DFT results

monoclinic LaW2SbO9 [C2/c] by r²SCAN → net spin moment 0.00 μB/atom
TiBeSi [Pnma], (012) surface by r²SCAN → surface energy σ 2.18 J m-2
rhombohedral Sc-Fe-Co compound Sc3FeCo8 [R3m], (0001) facet by r²SCAN → E_ads(O) from r2SCAN -1.82 eV
rhombohedral nickel gallium germanide NiGaGe [R-3m] by r²SCAN → volume 14.9 Å3/atom
KMg4Te4I [P213] by r²SCAN+rVV10 → ρ 3.74 g/cm3, decomposition energy ΔEd (compound minus competing phases) 84 meV per atom, atomisation energy per atom 3.04 eV/atom
orthorhombic cadmium thorium selenide CdThSe3 [Cmcm] by r²SCAN+rVV10 → net spin moment 0.00 μB/atom
LiHg2AlO4 [P2/c] by PBEsol, with faces that a learned potential relaxed and DFT didn't → E_f (5 nm NP, from slabs relaxed by MLIP, not DFT) -1.404 eV/atom
orthorhombic zirconium tin oxide Zr3SnO7 [Pmmn] by DD-r²SCANH with spin-orbit coupling → difference between the lowest direct and fundamental band gaps (E_dir − Eg) in DD-r2SCANH 0.16 eV
orthorhombic calcium manganese nitride Ca3MnN3 [Cmcm] by r²SCAN → formation energy per atom -1.04 eV/atom
Y2Cu5Be2Al3 [P2/m] by r²SCAN → formation energy per atom -0.37 eV/atom
hexagonal Zr-Ta-Pd compound ZrTaPd6 [P63/mmc], (10-11) facet by r²SCAN → surface energy σ 1.93 J m-2
CuPt-ordered Ga0.5Al0.5As, (01-15) facet by r²SCAN (remark: may be polar) → surface energy σ 1.05 J m-2